According to DFT-PBEsol, ordered CdS0.2Se0.2Te0.6 [R3m, #160] (remark: doubtful: the gap is so narrow that the bands may be crossed or inverted) has a calculated VBM–CBM gap of 0.1 eV.